formula	case	theory	remark	nearest-neighbour distance d_NN of B (neighbour: Ti), charge -3 [Å]	Δr(B) from the lattice site, q = -3 [Å]
rhombohedral barium titanate	boron-on-oxygen substitution	HSE06	this charge state isn't settled	1.96	0.06